Compound; Space group; Method; Bulk modulus [GPa]
Os3Ga2As5; I-43m; r2SCAN meta-GGA; 176
RbTa(PO4)2; P-3; r2SCAN meta-GGA; 21
Ca8Sb5O2I; I422; r2SCAN meta-GGA; 35
Zn2AlSbSe2; C222; r2SCAN meta-GGA; 57
TiTc2Al; Fm-3m; r2SCAN meta-GGA; 209
Ca6Y4CoNi15GaSi3; P-1; r2SCAN meta-GGA; 103
RaO; Fm-3m; r2SCAN meta-GGA; 68
Zr5Pd5Cu2Au8; P2/c; r2SCAN meta-GGA; 166
ZnUO4; Cmmm; r2SCAN meta-GGA; 151
Li8Hf7N12; C2/m; DFT-LDA; 173
LaSiTe3; R-3; r²SCAN+rVV10; 21
Zr2GeSiSbTe; Pmm2; r2SCAN meta-GGA; 99